r2SCAN predicts that HfRuIrGa intermetallic in #216 has an elastic constant (C11) of 381 GPa, an elastic constant (C12) of 158 GPa and an elastic constant (C44) of 120 GPa.
r²SCAN+U predicts that BaCoV2O8 in P-3 has an elastic constant (C15) of 4.6 GPa.
r2SCAN gives MnPd2Au6 intermetallic in #12 an elastic constant (C44) of 56.4 GPa, an elastic constant (C55) of 34.6 GPa, an elastic constant (C66) of 61.3 GPa, an elastic constant (C15) of 0.5 GPa, an elastic constant (C25) of -0.7 GPa and an elastic constant (C35) of -0.5 GPa.
r2SCAN predicts that double perovskite calcium magnesium tungstate has an elastic constant (C11) of 260 GPa, an elastic constant (C12) of 98.8 GPa, an elastic constant (C13) of 94.0 GPa, an elastic constant (C22) of 256 GPa, an elastic constant (C23) of 94.3 GPa and an elastic constant (C33) of 261 GPa.
r2SCAN gives neodymium tantalum oxide (Nd3TaO7) in #63 an elastic constant (C44) of 72.3 GPa, an elastic constant (C55) of 108 GPa and an elastic constant (C66) of 78.4 GPa.
r2SCAN predicts that IrAuZn2 intermetallic in #123 has an elastic constant (C11) of 272 GPa, an elastic constant (C12) of 136 GPa, an elastic constant (C13) of 165 GPa, an elastic constant (C33) of 210 GPa, an elastic constant (C44) of 87.8 GPa and an elastic constant (C66) of 93.6 GPa.
r2SCAN predicts that calcium zinc oxide (CaZn7O8) in #156 has an elastic constant (C11) of 188 GPa, an elastic constant (C12) of 120 GPa, an elastic constant (C13) of 107 GPa, an elastic constant (C33) of 184 GPa, an elastic constant (C44) of 34.5 GPa and an elastic constant (C14) of 1.9 GPa.
r2SCAN predicts that TiNbPt2 intermetallic in #123 has an elastic constant (C11) of 424 GPa, an elastic constant (C12) of 78.4 GPa, an elastic constant (C13) of 167 GPa, an elastic constant (C33) of 389 GPa, an elastic constant (C44) of 130 GPa and an elastic constant (C66) of 49.4 GPa.
r2SCAN gives Sc5CCl8 in #12 an elastic constant (C44) of 26.4 GPa, an elastic constant (C55) of 34.3 GPa, an elastic constant (C66) of 24.3 GPa, an elastic constant (C15) of -0.5 GPa, an elastic constant (C25) of -1.5 GPa and an elastic constant (C35) of -8.1 GPa.
r²SCAN+U predicts that magnesium vanadium oxide (Mg2V3O8) in #12 has an elastic constant (C44) of 92.1 GPa, an elastic constant (C55) of 67.8 GPa, an elastic constant (C66) of 33.0 GPa, an elastic constant (C15) of 23.2 GPa, an elastic constant (C25) of -8.9 GPa and an elastic constant (C35) of -56.3 GPa.
r2SCAN predicts that Hf6FeCo in Amm2 has an elastic constant (C44) of 60.6 GPa, an elastic constant (C55) of 21.0 GPa and an elastic constant (C66) of 53.3 GPa.
r²SCAN+U predicts that CsCrP2O7 in #14 has an elastic constant (C44) of 35.2 GPa, an elastic constant (C55) of 46.3 GPa, an elastic constant (C66) of 73.1 GPa, an elastic constant (C15) of -1.8 GPa, an elastic constant (C25) of 4.1 GPa and an elastic constant (C35) of 3.2 GPa.
r2SCAN gives barium neodymium titanium oxide (BaNd2Ti3O10) in #63 an elastic constant (C11) of 288 GPa, an elastic constant (C12) of 108 GPa, an elastic constant (C13) of 94.9 GPa, an elastic constant (C22) of 160 GPa, an elastic constant (C23) of 95.5 GPa and an elastic constant (C33) of 306 GPa.
r2SCAN gives Pt7BiSb2 in I4/mmm an elastic constant (C11) of 217 GPa, an elastic constant (C12) of 175 GPa, an elastic constant (C13) of 138 GPa, an elastic constant (C33) of 220 GPa, an elastic constant (C44) of 12.5 GPa and an elastic constant (C66) of 112 GPa.
r2SCAN predicts that sodium gold selenide (NaAuSe2) in #14 has an elastic constant (C44) of 17.1 GPa, an elastic constant (C55) of 20.7 GPa, an elastic constant (C66) of 19.2 GPa, an elastic constant (C15) of -9.0 GPa, an elastic constant (C25) of 3.5 GPa and an elastic constant (C35) of -10.4 GPa.
r2SCAN gives Rb2ZnSi2O6 in #20 an elastic constant (C11) of 63.1 GPa, an elastic constant (C12) of 37.3 GPa, an elastic constant (C13) of 41.3 GPa, an elastic constant (C22) of 113 GPa, an elastic constant (C23) of 36.5 GPa and an elastic constant (C33) of 156 GPa.
r2SCAN predicts that Sc4CO3 in #221 has an elastic constant (C11) of 400 GPa, an elastic constant (C12) of 83.1 GPa and an elastic constant (C44) of 129 GPa.
r2SCAN gives strontium manganese platinum silicide (Sr2MnPt3Si4) in #115 an elastic constant (C11) of 186 GPa, an elastic constant (C12) of 56.2 GPa, an elastic constant (C13) of 88.2 GPa, an elastic constant (C33) of 164 GPa, an elastic constant (C44) of 65.8 GPa and an elastic constant (C66) of 34.1 GPa.
r2SCAN gives rubidium lithium fluoride (RbLiF2) in #15 an elastic constant (C11) of 71.5 GPa, an elastic constant (C12) of 18.4 GPa, an elastic constant (C13) of 24.4 GPa, an elastic constant (C22) of 55.8 GPa, an elastic constant (C23) of 21.1 GPa and an elastic constant (C33) of 67.1 GPa.
r²SCAN+rVV10 gives Ba2TeF2 in #139 an elastic constant (C11) of 88.0 GPa, an elastic constant (C12) of 19.8 GPa, an elastic constant (C13) of 31.0 GPa, an elastic constant (C33) of 64.6 GPa, an elastic constant (C44) of 21.5 GPa and an elastic constant (C66) of 19.3 GPa.
r²SCAN+rVV10 gives GeSiSe3 in #162 an elastic constant (C11) of 101 GPa, an elastic constant (C12) of 33.8 GPa, an elastic constant (C13) of 11.7 GPa, an elastic constant (C33) of 39.6 GPa, an elastic constant (C44) of 6.4 GPa and an elastic constant (C15) of 4.2 GPa.
r2SCAN gives BaNi2Al intermetallic in #59 an elastic constant (C11) of 127 GPa, an elastic constant (C12) of 34.5 GPa, an elastic constant (C13) of 30.7 GPa, an elastic constant (C22) of 95.4 GPa, an elastic constant (C23) of 41.9 GPa and an elastic constant (C33) of 77.4 GPa.
r2SCAN gives MgTeO4 in #14 an elastic constant (C44) of 147 GPa, an elastic constant (C55) of 99.9 GPa, an elastic constant (C66) of 126 GPa, an elastic constant (C15) of 30.0 GPa, an elastic constant (C25) of -28.3 GPa and an elastic constant (C35) of 5.9 GPa.
r2SCAN predicts that Nb3V3Sb2 in R32 has an elastic constant (C11) of 284 GPa, an elastic constant (C12) of 121 GPa, an elastic constant (C13) of 133 GPa, an elastic constant (C33) of 278 GPa, an elastic constant (C44) of 97.8 GPa and an elastic constant (C14) of 22.3 GPa.